Calculated properties

| Formula | Case | Method | Remark | NQCC C_Q for ¹⁷O [MHz] |
|---|---|---|---|---|
| amorphous InGaZnO4 (cooled at 3 K/ps) | O atom (bonded to 3 In and 1 Zn; 3.50 Å from the defect) at an O vacancy holding two H (charge +2; as one H on metal and a hydroxyl; the missing O was bonded to 2 In and 1 Ga; nearest metals Ga at 1.9 Å, In at 2.0 Å, In at 2.3 Å, Ga at 3.3 Å and Zn at 3.6 Å) | LAK on r2SCAN geometries | such values missed their lab check; a learned potential made the glass; the sign means little, as η is near 1 | 2.49 |